Calculated properties

When AgGaSeS [Cc] is calculated with derived from HSE06, and from the study of doping limits (r2SCAN, against HSE06's band edges), the span between the two doping limits is 1.46 eV.

When In2ZrSe3 [P21/m] is calculated with r2SCAN+rVV10, the shear modulus is 12 GPa and the Young's modulus is 30 GPa.

We ran r²SCAN on Pr4Te3I [I4/mmm] and found that its bulk modulus is 57 GPa.

We ran r²SCAN on IrMoO₆ [P2₁/c] and found that its largest atomic moment is 0.56 μB, its magnetisation is 0.00 T, its size of the spin polarisation at Fermi level is 0.00 % and its lead of parallel spins over the best other order is -61 meV per magnetic atom.

When the (010) surface of gamma-Na₂MoO₄ is calculated with r²SCAN, the ionization potential is 7.29 eV.

We ran an estimate of Ce³⁺'s light (r2SCAN+U ΔSCF and a learned potential's force constants, scaled to measurement) on GdB2O4F [P21/c] and found that its estimated energy of Ce³⁺'s 5d-4f emission is 3.37 eV.

When double perovskite Ba₂YSbO₆ [Fm3̄m] is calculated with r²SCAN, the shear modulus is 86 GPa and the Young's modulus is 216 GPa.

We ran r²SCAN on an isolated Ca solute atom in Hf₆C₅N [C2/m] and found that its heat of solution of Ca is 1.19 eV, its heat of solution of Ca at saturation is 1.94 eV and its change of volume by one atom of Ca is 5.1 Å³.

We ran r²SCAN on trirutile NiTa₂O₆ and found that its computed band gap is 2.78 eV.

When ordered Cs₀.₅K₀.₅ClO₄ [P2₁/m] is calculated with an optimally tuned hybrid with spin-orbit coupling, the computed band gap is 10.79 eV.

We ran HSE06, as a correction to r2SCAN+rVV10 on the (110) surface of Zn₃BeSe₄ [P4̄3m] and found that its ionisation energy by HSE06 is 6.32 eV and its electron affinity by HSE06 is 3.17 eV.

When ScTe [Fm3̄m] is calculated with r2SCAN+rVV10, the net moment is 0.00 μB per atom.

We ran RPBE on the (001) surface of Hf₂Zr₃In₃ [Immm] and found that its adsorption energy of whole NH3 in RPBE is -0.80 eV.

When Co3SnSi2 [P1] is calculated with r²SCAN, the shear modulus is 68 GPa and the Young's modulus is 176 GPa.

When RhAuSn₂ [P3̄m1] is calculated with r²SCAN, the volume is 20.6 Å³ per atom.

When Ca2Ta2O7 [Fd-3m] is calculated with HSE, the computed least direct gap is 3.79 eV and the computed band gap with spin-orbit coupling is 3.75 eV.

When a neutral O vacancy (V_O) in BaGdO₂ [R3̄m] is calculated with r²SCAN, the change of the net moment by a vacancy is 0.23 μB.

We ran r²SCAN on the (101) surface of Nb₇Al₉ [P4/mmm] (slab: large) and found that its adsorption energy of Cl by r2SCAN is -2.08 eV, its adsorption energy of OH by r2SCAN is -1.82 eV and its adsorption energy of Cl less that of OH by r2SCAN is -0.268 eV.

When Tl₂SnSe₄ [Ama2] is calculated with the study of doping limits (r2SCAN, against HSE06's band edges), the n-type doping limit below the conduction-band bottom is 0.35 eV and the p-type doping limit above the valence-band top is 0.66 eV.

We ran r2SCAN+rVV10 on Y4Pd3Si [Pmm2] and found that its volume is 22.2 Å³ per atom.

When ThIr₂Si₂ [P4/nmm] is calculated with r²SCAN, the shear modulus is 92 GPa and the Young's modulus is 240 GPa.

When V₄Mo₃Al [Im3̄m] is calculated with r²SCAN, the root-mean-square Fermi velocity is 5.65 10⁵ m/s, the plasma frequency along a is 4.51 eV, the plasma frequency along b is 4.51 eV and the plasma frequency along c is 4.51 eV.

When MnCo6Al5 [P-3m1] is calculated with r²SCAN, the energy of formation is -0.47 eV per atom.

When Sc₂NbN₃ [I4/mmm] is calculated with r²SCAN, the computed band gap is 0.00 eV.

When AgBSe2 [I-42d] is calculated with r²SCAN, the volume is 19.1 Å³ per atom.

We ran r²SCAN on Ca₂CuGe [P2₁/m] and found that its density is 3.69 g/cm³, its energy above competing phases is 93 meV/atom, its cohesive energy is 3.44 eV/atom and its states at Fermi level is 0.59 per eV per atom.

When the (010) surface of Hg2CdTeSe2 [Cmc21] is calculated with r2SCAN+rVV10, the surface energy is 0.28 J/m².

We ran HSEsol on BaW₂O₆ [Cmcm] and found that its net moment is 0.00 μB per atom.

When K2HfTe3 [P21/m] is calculated with the study of doping limits (r2SCAN+rVV10, against HSE06's band edges), the p-type doping limit above the valence-band top is -0.40 eV and the n-type doping limit below the conduction-band bottom is -0.49 eV.

When the (010) surface of HfZr₅C₅ [C2/m] is calculated with RPBE, the adsorption energy of H by RPBE is -0.97 eV, the adsorption energy of OH by RPBE is -1.543 eV and the adsorption energy of H less that of OH by RPBE is 0.57 eV.

When NbCuAl [Amm2] is calculated with r²SCAN, the spin polarisation of the current, negative for the minority spin is 0.00 %, the lowest plasma frequency of any direction is 1.86 eV, the highest plasma frequency of any direction is 2.89 eV, the resistivity times mean free path is 27.3 10⁻¹⁶ Ω m², the resistivity times mean free path, along the best axis is 19.7 10⁻¹⁶ Ω m² and the resistivity times mean free path, along the worst axis is 38.4 10⁻¹⁶ Ω m².

When Sc₃GeN [P4/mbm] is calculated with r²SCAN, the energy of formation is -1.30 eV per atom.